DFT results

With PBEsol, we obtain for a neutral In-on-Au antisite (site 4 of 5) in Au5In6Sb4 (P1) (30-atom cell) a DOS within ~0.4 eV of EF of 0.374 states/eV per atom. With PBEsol, we obtain for a niobium-on-magnesium substitution (NbMg) in rock-salt MgSe (#225) (1 in every 16 substituted) a total magnetic moment per cell of 2.998 μB and a maximum site-projected spin moment of 1.862 μB. With r2SCAN+D3(BJ), we obtain for a neutral selenium-on-tin antisite defect (SeSn) (next to 6 Se) in trigonal Hf2 S3 Se5 Sn2 (#156) (36-atom simulation cell, with respect to the elemental phases) a formation energy E_f of 1.89 eV. With r2SCAN+SOC, we obtain for a neutral native yttrium interstitial (Yᵢ) in tetragonal Bi1 Pd12 Y3 (#123) (32-atom simulation cell, with respect to the elemental phases) a formation energy E_f of 4.06 eV. Calculations on a neutral cesium-site vacancy (VCs) in cubic Cl6 Cs2 Li1 Tl1 (#225) (30-atom simulation cell, with respect to the elemental phases) with PBEsol (remark: doubtful) yield a formation energy E_f of 5.67 eV. Calculations on a neutral Se vacancy (next to 3 Cd and 1 Mg) in MgCdSSe (Cm) (36-atom cell) with r²SCAN yield a calculated widest gap in the density of states around EF of 2.113 eV and a calculated energy gap between occupied and unoccupied states of 2.113 eV. Calculations on Ti substituting for Hf (14-fold site) in Hf2Pt (Fd-3m) (1 in 16) with PBEsol yield a ΔE_sub of 0.23 eV. Calculations on a (001)-oriented monoclinic Ge3 Pd1 Sc3 surface (#12) (12.3 Å thick film) with HISS (remark: doubtful: it includes the strain energy of another functional's geometry) yield a surface energy of 1.37 J m⁻². With PBEsol, we obtain for an iron-on-silicon substitution (FeSi) (site 1 of 2) in two-layer pseudowollastonite (CaSiO₃) (#15) (1 in every 6 substituted) a ΔE_sub of 5.91 eV. With PET-OMAD-S (machine-learned potential), we obtain for a platinum-on-silver substitution (PtAg) (next to 11 Ag and 1 Al) in monoclinic Ag6 Al1 (#12) (1 in every 24 substituted) a ΔE_sub of -0.28 eV. Calculations on a neutral native aluminum interstitial (Alᵢ) in tetragonal Al3 Ga1 In2 Sb6 (#115) (24-atom simulation cell, with respect to the elemental phases) with WC (remark: doubtful: it includes the strain energy of another functional's geometry) yield a formation energy E_f of 1.98 eV. Calculations on the (001) surface of Pd4Ni (I4/mmm) (9.3 Å film) with vdW-DF-cx yield a surface energy of 2.08 J m⁻². Calculations on tetragonal O4 Pb1 Ti1 (#109) with r²SCAN yield a unit cell dimension a of 6.743 Å and a lattice parameter c of 6.410 Å. With r²SCAN, we obtain for Cd substituting for Al in V3Al2C (P4132) (1 in 8) a ΔE_sub of 1.40 eV. Calculations on a (112̄0)-oriented hexagonal Ba1 P1 Pd1 surface (#187) (4.2 Å thick film) with HSE06 (remark: doubtful: it includes the strain energy of another functional's geometry) yield a surface energy of 0.77 J m⁻². Calculations on cubic Al1 Co2 Zr1 (#221) with r²SCAN yield a DOS within ~0.4 eV of EF of 0.431 states/eV per atom, a degree of spin polarisation around EF of 34.46 %, a Voigt–Reuss–Hill shear modulus of 79.63 GPa, an aggregate Young's modulus Y (VRH) of 203.2 GPa, a C11 of 255.4 GPa and a C12 of 99.04 GPa. Calculations on trigonal Al1 In1 N2 (#156) (biaxially strained by -0.75% in the ordered crystal's own (0001) plane) with PBEsol yield a unit cell dimension a of 3.287 Å and a lattice parameter c of 10.91 Å. With PBEsol+D3, we obtain for a chlorine-on-oxygen substitution (ClO) (next to 1 Be) in monoclinic Be1 K2 O2 (#14) (1 in every 16 substituted) (remark: doubtful: it includes the strain energy of another functional's geometry) a ΔE_sub of 3.05 eV. Calculations on rhombohedral Ba3 Na1 Nb1 O6 (#167) with DD-RSH-CAM yield a calculated widest gap in the density of states around EF of 6.009 eV and a calculated energy gap between occupied and unoccupied states of 6.009 eV. Calculations on a neutral zirconium-site vacancy (VZr) in trigonal Al1 Ru1 Zr1 (#157) (27-atom simulation cell, with respect to the elemental phases) with PBEsol yield a formation energy E_f of 3.80 eV. With Stillinger-Weber (force field), we obtain for a (010)-oriented monoclinic Cd1 Hg2 Se3 surface (#9) (6.5 Å thick film) a surface energy of 0.65 J m⁻². Calculations on a (112̄0)-oriented hexagonal Ge1 Hf1 Ir1 surface (#186) (10.6 Å thick film) with optB88-vdW (remark: doubtful: the cells may differ in a second way, such as a distortion that only some of them made, so their differences needn't come from the stated change) yield a DOS within ~0.2 eV of EF of 0.314 states/eV per atom. Calculations on a (110)-oriented cubic Nb1 Ta1 W2 surface (#225) (11.3 Å thick film) with PBEsol yield an E_vac − EF of 4.75 eV. With r2SCAN+SOC, we obtain for a neutral aluminum-on-rhodium antisite defect (AlRh) (site 4 of 5) in tetragonal Al1 Cu1 Rh14 (#123) (32-atom host supercell) a DOS within ~0.4 eV of EF of 1.162 states/eV per atom. With HSE06, we obtain for a (110)-oriented tetragonal Ag1 Au1 Zr2 surface (#123) (8.6 Å thick film) (remark: doubtful: it includes the strain energy of another functional's geometry) a surface energy of 1.42 J m⁻². Calculations on the (100) surface of SrMnSb2 (P4/nmm) (6.5 Å film) with PBEsol (remark: not the ground state) yield a surface energy of 0.70 J m⁻². Calculations on a (101̄0)-oriented hexagonal Ga1 La1 Pd1 surface (#189) (18.6 Å thick film) with MS-B86bl yield an E_vac − EF of 2.25 eV. With MACE-MPA-0 (machine-learned potential), we obtain for a (010)-oriented monoclinic Ca2 Cu2 Sn1 surface (#15) (11.2 Å thick film) a surface energy of 0.71 J m⁻². With PET-MAD-S 1.6 (machine-learned potential), we obtain for a (110)-oriented cubic Al1 F6 Na1 Tl2 surface (#225) (5.9 Å thick film) a surface energy of 0.43 J m⁻². Calculations on tetragonal Au5 Ba4 Sr1 (#123) with vdW-DF3-opt2 (remark: doubtful: it includes the strain energy of another functional's geometry) yield a heat of formation of -0.75 eV per atom. With rev-vdW-DF2, we obtain for a tin-on-indium substitution (SnIn) (next to 1 As and 5 Sb) in monoclinic As3 In7 Sb4 (#12) (1 in every 21 substituted) a DOS within ~0.4 eV of EF of 0.528 states/eV per atom. Calculations on a scandium-on-cadmium substitution (ScCd) in rhombohedral C1 Cd1 N2 (#166) (1 in every 13 substituted) with HSE06 (remark: doubtful: it includes the strain energy of another functional's geometry) yield a ΔE_sub of -2.94 eV.